Computed values

According to RPBE//rev-vdW-DF2, SiH(CH₃)₃ on Br-precovered Mo(110) (5.3 Br/nm²) (lateral cell area: 1.12 nm²) (remark: the same calculation in rev-vdW-DF2 missed its lab check on clean surfaces; the layer rearranges into a higher form than its reference, and a lower one may exist) has an adsorption energy (negative if bound) of 0.75 eV.
According to HSE06-D3//r²SCAN+rVV10, MoF₆ on the unpassivated (101̄0) face of wurtzite ZnO (molecular adsorption, coverage 0.75 nm⁻²) (remark: not checked against measurements; at best metastable, as a reacted form is lower in r2SCAN+rVV10; a bond of the surface opens) has an adsorption energy (negative if bound) of -2.17 eV.
According to ωB97M-V//r²SCAN+rVV10, W(CO)₆ on 1 ML CH₃-capped Si(111) (one CH₃ atop each top Si) (molecular adsorption, coverage 0.87 nm⁻²) (remark: not checked against measurements) has an adsorption energy (negative if bound) of -0.37 eV.
At the RPBE//rev-vdW-DF2 level, Ti(CH₃)Cl₃ on Al-terminated Al₃Ti(110) with 17.1 preadsorbed Al atoms per nm² (lateral cell area: 1.4 nm²) (remark: the same calculation in rev-vdW-DF2 missed its lab check on clean surfaces) shows an adsorption energy (negative if bound) of 0.22 eV.